Simulation summary

We ran r²SCAN+U shifted to the HSE06 gap on Mn2Ba2F11 (P32) and found that its absorption threshold for vertical transitions at α = 10 μm⁻¹ is 2.96 eV.
We ran r²SCAN+rVV10 shifted to the HSE06 gap on Ga2HgCsBr8 (R-3) and found that its absorption threshold for vertical transitions at α = 10 μm⁻¹ is 3.23 eV.